Computed values

| Formula | Case | Theory | Remark | Result |
|---|---|---|---|---|
| bare Ru(0001) | full inhibitor layer of chlorotrimethylsilane (bound by SiMe3Cl → SiC3H8Cl* + ½ H2), 1.57 nm² cell, 2.5 molecules per nm² | r2SCAN+rVV10 | a molecule has in effect broken | work function 3.57 eV |
| clean W(110) | reaction [C6H5N]H* + Hf(NMe2)4 → [C6H5N]Hf(NMe2)3* + HNMe2 (Hf(NMe2)4 = tetrakis(dimethylamido)hafnium) at a full inhibitor layer of aniline (bound by aniline → C6H6N* + ½ H2; 2.7 per nm²), less one molecule per cell,, lateral cell area: 1.48 nm² | rev-vdW-DF2//r2SCAN+rVV10 | not checked against measurements; its electronic state is in doubt | transition-state energy (relative to the separated reactants) -0.31 eV; activation barrier (from the adsorbed state) 0.56 eV |